Computed values

formula, symmetry, case, method, result, experimental value
Pd1 Ta3, "Pm-3n, no. 223", -, SevenNet-0 (machine-learned potential), lowest zone-center optical phonon frequency (negative if imaginary) 80.15 cm⁻¹, -
Ga1 Se2 Y3, "Immm, no. 71", -, PET-MAD-S 1.6 (machine-learned potential), lowest zone-center optical phonon frequency (negative if imaginary) 92.18 cm⁻¹, -
ordered Hg0.6Zn0.4S0.2Te0.8, "R3m, no. 160", -, Stillinger-Weber (force field), lowest zone-center optical phonon frequency (negative if imaginary) 24.48 cm⁻¹, -
Ca2 Ga3 Mg1 Pd4, "P-4m2, no. 115", -, PBEsol, lowest zone-center optical phonon frequency (negative if imaginary) 55.56 cm⁻¹, -
Cu3 Rh2, "R-3m, no. 166", -, PET-OMat-S (machine-learned potential), lowest zone-center optical phonon frequency (negative if imaginary) 68.56 cm⁻¹, -
Pt3 Ti2, "Cmcm, no. 63", -, PET-MAD-S 1.6 (machine-learned potential), lowest zone-center optical phonon frequency (negative if imaginary) 56.39 cm⁻¹, -
Au1 S2 Sr1, "R-3m, no. 166", -, PBEsol, lowest zone-center optical phonon frequency (negative if imaginary) 68.18 cm⁻¹, -
ordered Mg0.25Cd0.25Zn0.5O, "R3m, no. 160", -, MACE-MPA-0 (machine-learned potential), lowest zone-center optical phonon frequency (negative if imaginary) 46.30 cm⁻¹, -
Ba2 Zn3, "R-3m, no. 166", -, MACE-MPA-0 (machine-learned potential), lowest zone-center optical phonon frequency (negative if imaginary) 54.13 cm⁻¹, -
Co3PtPdNi7, Pmmm, -, SevenNet-l3i5 (machine-learned potential), lowest zone-center optical phonon frequency (negative if imaginary) 85.48 cm⁻¹, -
Mo4Ag3O12, Im-3, -, SevenNet-0 (machine-learned potential), lowest zone-center optical phonon frequency (negative if imaginary) -368.8 cm⁻¹, -
O5 Te1 Tl4, "I4/m, no. 87", -, SevenNet-l3i5 (machine-learned potential), lowest zone-center optical phonon frequency (negative if imaginary) 31.09 cm⁻¹, -
InF3, R-3c, -, PBEsol, lowest zone-center optical phonon frequency (negative if imaginary) 109.8 cm⁻¹; mean clamped-ion dielectric constant 2.344; direction-averaged n(0) 1.531; birefringence (ne − no) 0.017, "refractive index = 1.453 (at 589 nm, only one index listed)"
C38H22, P21/c, at 1 GPa, rVV10, lowest zone-center optical phonon frequency (negative if imaginary) 35.77 cm⁻¹, -
In4 Se7 Sn1, "P-3m1, no. 164", -, r2SCAN+rVV10, lowest zone-center optical phonon frequency (negative if imaginary) -61.98 cm⁻¹, -
C1 Cd1 N2, "I-42d, no. 122", -, PET-OMAD-S (machine-learned potential), lowest zone-center optical phonon frequency (negative if imaginary) 31.12 cm⁻¹, -